Calculated properties

tetragonal InMnHf₂ (P4/mmm) by AM05 → min. optical phonon freq. at Γ (imag. as negative) 72.17 cm-1